Task: estimate the r²SCAN+rVV10 result for C$_{18}$H$_{12}$Br$_5$Fe$_2$N$_6$S$_6$ (space group R3).
Answer: elastic tensor component C$_{15}$ 3.5 GPa

Task: estimate the hybrid DFT (HSE06) result for Ca4Mn3O10 (space group Pbca).
Answer: largest unsigned sphere-projected magnetic moment among manganese sites 2.56 μ_B

Task: estimate the r²SCAN+U result for Fr2UBr6 (space group Fm-3m).
Answer: saturation magnetization 0.064 T

Q: What does r²SCAN+rVV10 give for C$_{20}$H$_{14}$CuO$_{10}$ (space group P-1)?
A: The theoretical minimum direct band gap is 1.56 eV.

Q: What does r²SCAN+U give for CaLaCrTaO$_6$ (space group Pc)?
A: The shear modulus is 61.1 GPa, the Young's modulus is 158 GPa, the Poisson ratio (ν) is 0.30, the density ρ is 6.56 g/cm^3, the bulk modulus B is 118 GPa and the A$_U$ is 0.87.

Task: estimate the DFT (r2SCAN) result for Y$_2$Ir$_3$ZnGe$_4$ (space group P-4m2).
Answer: Bader partial charge averaged over Y sites 1.80 e, Bader partial charge averaged over Ir sites -1.39 e, Bader partial charge averaged over Zn sites 0.26 e and Bader partial charge averaged over Ge sites 0.08 e

Task: estimate the r²SCAN+U result for MnAmSbO$_6$ (space group P-31c).
Answer: local magnetic moment on Mn 2.74 μ_B, local magnetic moment on Am 5.41 μ_B and local magnetic moment on O -0.03 μ_B

Task: estimate the r²SCAN with spin–orbit coupling result for C6H14N2O10 (space group P-1).
Answer: valence-band spin splitting 0.00 meV, valence-band spin-splitting strength α$_v$ 0.00 eV Å, spin splitting of the conduction band 0.00 meV and conduction-band spin-splitting constant α 0.00 eV Å